Simulation summary

1. Fe2MgF6 (Cmmm): r2SCAN+U (remark: the magnetic order is undecided) FM stabilisation energy against the most favourable competing order -11 meV per magnetic atom
2. CrNiO3 (R3c): r2SCAN+rVV10 FM stabilisation energy against the most favourable competing order 25.6 meV per magnetic atom
3. MnCrVSe3 (Cc): DFT-r2SCAN FM stabilisation energy against the most favourable competing order -104 meV per magnetic atom
4. V2Cl5F (Fdd2): DFT-r2SCAN FM stabilisation energy against the most favourable competing order -4 meV per magnetic atom
5. Ni(OH)2 (Pmn21): DFT-r2SCAN FM stabilisation energy against the most favourable competing order -40 meV per magnetic atom
6. Ga4Cu3LaO12 (C2/m): DFT-r2SCAN FM stabilisation energy against the most favourable competing order -12 meV per magnetic atom
7. V2NaF5 (I4mm): r2SCAN+U FM stabilisation energy against the most favourable competing order -363 meV per magnetic atom
8. CuFeSiO4 (I-4): r2SCAN+rVV10 FM stabilisation energy against the most favourable competing order 8 meV per magnetic atom
9. ScLaSb (I4/mmm): r2SCAN+rVV10 FM stabilisation energy against the most favourable competing order 6 meV per magnetic atom
10. VOHBr (I41md): r2SCAN+U FM stabilisation energy against the most favourable competing order -25 meV per magnetic atom
11. Mn2O3 (C2/c): r2SCAN+U FM stabilisation energy against the most favourable competing order 12.8 meV per magnetic atom
12. Pd2CuNa6O6 (Immm): DFT-r2SCAN FM stabilisation energy against the most favourable competing order -2 meV per magnetic atom
13. gadolinium ditelluride (Pbcm): DFT-r2SCAN FM stabilisation energy against the most favourable competing order -1.1 meV per magnetic atom
14. FeOCl·H2O (Aem2): r2SCAN+rVV10 FM stabilisation energy against the most favourable competing order -459 meV per magnetic atom
15. Li3Cr2O5 (P1): r2SCAN+U FM stabilisation energy against the most favourable competing order -9 meV per magnetic atom
16. KFeI4 (P4/nbm): r2SCAN+rVV10 FM stabilisation energy against the most favourable competing order -35 meV per magnetic atom
17. FeCa4O5 (R-3m): r2SCAN+U (remark: the magnetic order is undecided) FM stabilisation energy against the most favourable competing order 0.0 meV per magnetic atom
18. iron monoxide (P42/mmc): r2SCAN+U FM stabilisation energy against the most favourable competing order -75 meV per magnetic atom
19. Cr2GaAsO8 (Imm2): DFT-r2SCAN FM stabilisation energy against the most favourable competing order 24.6 meV per magnetic atom
20. Mn5Li7As6 (C222): DFT-r2SCAN FM stabilisation energy against the most favourable competing order -207 meV per magnetic atom
21. SrLaVTcO6 (P21): DFT-r2SCAN FM stabilisation energy against the most favourable competing order -209 meV per magnetic atom
22. CoSrO2 (Cmcm): r2SCAN+U FM stabilisation energy against the most favourable competing order -78 meV per magnetic atom
23. MnCuK2F6 (Cmc21): r2SCAN+U FM stabilisation energy against the most favourable competing order -94 meV per magnetic atom
24. FeMg2Tl4Cl11 (Amm2): r2SCAN+U+rVV10 FM stabilisation energy against the most favourable competing order -182 meV per magnetic atom
25. Cu2PO4 (I-42m): vdW-DF3-opt2 (remark: the magnetic order is undecided) FM stabilisation energy against the most favourable competing order 5 meV per magnetic atom
26. Ti5Mn3N (P4/mmm): DFT-r2SCAN (remark: the magnetic order is undecided) FM stabilisation energy against the most favourable competing order -2 meV per magnetic atom
27. RhMn2GeO6 (R3): r2SCAN+U FM stabilisation energy against the most favourable competing order 9.7 meV per magnetic atom
28. Cr2S2Cl (Pnma): r2SCAN+rVV10 FM stabilisation energy against the most favourable competing order 4.7 meV per magnetic atom
29. V2NaF6 (P42/mnm): DFT-r2SCAN FM stabilisation energy against the most favourable competing order 18 meV per magnetic atom
30. TiCrCs2Cl6 (C2/m): r2SCAN+U (remark: the magnetic order is undecided) FM stabilisation energy against the most favourable competing order -92 meV per magnetic atom
31. Ga3Cu2Ni8Mn3 (P4/mmm): DFT-r2SCAN FM stabilisation energy against the most favourable competing order 49 meV per magnetic atom
32. dibarium ferrite (P21): DFT-r2SCAN FM stabilisation energy against the most favourable competing order -336 meV per magnetic atom